According to DFT-LDA, Pd substituting for Ir in HfIrCu4 (F-43m) (1 in 4) has a substitution energy of -0.4 eV.

According to optB88-vdW, a bromine atom occupying a selenium lattice site (next to 3 W) in TaWS2Se2 (No. 160) (1 in 8) (remark: doubtful: it includes the strain energy of another functional's geometry) has a substitution energy of 0.7 eV.

According to r²SCAN+D3(BJ), a selenium atom occupying a sulfur lattice site (next to 2 Mo and 1 Zr) in Zr2WMoS8 (No. 25) (1 in 16) has a substitution energy of 0.3 eV.

At the DFT (PBEsol) level, a phosphorus atom occupying a selenium lattice site (site 4 of 4) in 4M-YSeF (1 in 16) (remark: doubtful) shows a substitution energy of 2.9 eV.